HSE06+D3 run on Hf4ZrTiS2Se10 in P1 finished: energy relative to the composition-weighted average of Hf2TiSSe5 and Hf2ZrSSe5 in their Cm forms = 2.077 meV/atom